Formula, System, Method, Remark, Thermodynamic threshold energy at 0 K [eV]
SbFBr + Br⁺ + 2e⁻ channel in the electron ionization of gas-phase SbFBr2, -, r2SCAN-D4//ωB97X-D3(BJ), not checked against measurements, 14.77
gas-phase dissociative ionization e⁻ + PH2(SMe) → PH2 + SMe⁺ + 2 e⁻, -, PBE0-D3(BJ)//ωB97X-D3(BJ), not checked against measurements, 11.80
the gas-phase dissociative electron attachment e⁻ + InHEt → InEt⁻ + H, -, PBE0-D3(BJ)//ωB97X-D3(BJ), not checked against measurements, 1.15
gas-phase dissociative ionization e⁻ + Htriaz → (CH3)2CHNN⁺ (as loosely held pieces) + NHiPr + 2 e⁻, "parent molecule: 1,3-diisopropyltriazene", ωB97M-V//ωB97X-D3(BJ), -, 8.29
gas-phase dissociative ionization e⁻ + Se(SiMe3)Cl → Se(SiMe3)⁺ + Cl + 2 e⁻, -, CCSD(T)//ωB97X-D3(BJ), not checked against measurements, 11.06
gas-phase dissociative ionization e⁻ + InMe2(GeH3) → InMe(GeH3)⁺ + CH3 + 2 e⁻, -, B2GP-PLYP-D3(BJ)//ωB97X-D3(BJ), not checked against measurements, 8.45
gas-phase dissociative electron attachment e⁻ + Sb(OEt) → Sb⁻ + OEt, -, r2SCAN-D4//ωB97X-D3(BJ), not checked against measurements; a structure keeps a stray imaginary mode, 1.30
SOF + F⁺ + 2e⁻ channel in the electron ionization of gas-phase SOF2, -, PBE0-D3(BJ)//ωB97X-D3(BJ), not checked against measurements, 21.30
the gas-phase dissociative ionization e⁻ + GeF2Br2 → GeF2Br⁺ + Br + 2 e⁻, -, PBE0-D3(BJ)//ωB97X-D3(BJ), not checked against measurements, 12.46
gas-phase ion-pair process e⁻ + HfCl3(OCH2CF3) → HfCl3⁺ + OCH2CF3⁻ + e⁻, -, PBE0-D3(BJ)//ωB97X-D3(BJ), not checked against measurements, 10.61
gas-phase reaction e + Ru(C4H6)(CO)3 → CO⁺ + Ru(C4H6)(CO)2 + 2e, ligand: butadiene, ωB97M-V//ωB97X-D3(BJ), not checked against measurements, 15.83
gas-phase dissociative electron attachment e⁻ + GeCl3(OMe) → GeCl3 + OCH3⁻, -, r2SCAN-D4//ωB97X-D3(BJ), not checked against measurements, 1.96